{"compound": "magnesium monoxide", "system": "B substituting for O", "method": "HSE06", "displacement of the B atom from the lattice site (charge +5) [Å]": 1.78}